DFT results

At the DFT-LDA level, the neodymium copper oxide Nd₂CuO₄ (I4/mmm) (+1.5% biaxial strain parallel to (001)) shows a computed bandgap of 0.00 eV. According to DFT (PBE), the indium gallium yttrium nitride In₂Ga₃YN₆ (P3m1) (-0.75% biaxial strain parallel to (0001)) has a computed bandgap of 0.62 eV.